Compound  Symmetry  System  Functional  Remark  Result
monoclinic hafnium oxide  -  W_Hf, total magnetic moment 2 μB for q = 0 and 3 μB for q = -1  DD-r²SCAN  the host also self-traps holes; such values missed their lab check  luminescence band width at 0 K for capture of a hole by the defect with charge -1 0.51 eV
beta-silicon nitride  -  V_N-Si_N, N sites with 3 Si ligands, mean bond length 1.74 Å, and 3 Si ligands, mean bond length 1.74 Å, net spin moment 0 μB when the charge is 0 and 1 μB when it is -1, metastable geometry at charge 0  DD-r²SCAN  one charge is never the lowest (negative U); such values missed their lab check  emission bandwidth at 0 K for electron capture by a center of charge 0 0.51 eV; luminescence band width at 0 K for capture of a hole by the defect with charge -1 0.49 eV
InP (indium phosphide)  -  Ga_P, total magnetic moment 1 μB for q = -1 and 0 μB for q = -2  HISS  such values missed their lab check  luminescence band width at 0 K for capture of a hole by the defect with charge -2 0.16 eV
4H-SiC  P63mc  interstitial C, net spin 1 μB at charge -1 and 0 μB at charge -2  DFT-r2SCAN  such values missed their lab check  luminescence band width at 0 K for capture of a hole by the defect with charge -2 0.40 eV
Si (silicon)  -  H_i-Sn_Si, total magnetic moment 1 μB for q = 0 and 0 μB for q = -1  DFT-HSE06  one charge is never the lowest (negative U); such values missed their lab check  emission bandwidth at 0 K for electron capture by a center of charge 0 0.11 eV; luminescence band width at 0 K for capture of a hole by the defect with charge -1 0.10 eV
InGaZnO4  P2/m  Re on Ga's site, with its cations ordered, net spin 1 μB at charge +3 and 2 μB at charge +2  DD-r²SCAN  such values missed their lab check  emission bandwidth at 0 K for electron capture by a center of charge +3 0.53 eV
Ge (germanium)  -  V_Ge-N_Ge, total magnetic moment 0 μB for q = -1 and 1 μB for q = -2  HISS  the spin is unsure; such values missed their lab check  emission bandwidth at 0 K for electron capture by a center of charge -1 0.09 eV; luminescence band width at 0 K for capture of a hole by the defect with charge -2 0.07 eV
monoclinic ZrO2  P21/c  Ru on Zr's site, net spin 2 μB at charge +2 and 3 μB at charge +1  HISS  the spin is unsure; a lower electronic state was found; such values missed their lab check  emission bandwidth at 0 K for electron capture by a center of charge +2 0.59 eV
HfZrO4 (HZO)  Pc  W_Hf, total magnetic moment 0 μB for q = +2 and 1 μB for q = +1  DFT-r2SCAN  such values missed their lab check  emission bandwidth at 0 K for electron capture by a center of charge +2 0.49 eV
α-Al2O3  R-3c  interstitial C, net spin 0 μB at charge +4 and 1 μB at charge +3, in a metastable form at charge +4  DFT-r2SCAN  the same atoms are lower as another defect; an unsure charge correction; such values missed their lab check  emission bandwidth at 0 K for electron capture by a center of charge +4 0.89 eV
alpha-quartz SiO2  P3221  Ir on Si's site, net spin 3 μB at charge 0 and 2 μB at charge -1, in a metastable form at charge -1  HISS  such values missed their lab check  emission bandwidth at 0 K for electron capture by a center of charge 0 0.55 eV; luminescence band width at 0 K for capture of a hole by the defect with charge -1 0.57 eV
GaN (gallium nitride)  -  V_N-V_Ga, total magnetic moment 1 μB for q = +1 and 0 μB for q = 0  DFT-r2SCAN  such values missed their lab check  emission bandwidth at 0 K for electron capture by a center of charge +1 0.39 eV; luminescence band width at 0 K for capture of a hole by the defect with charge 0 0.29 eV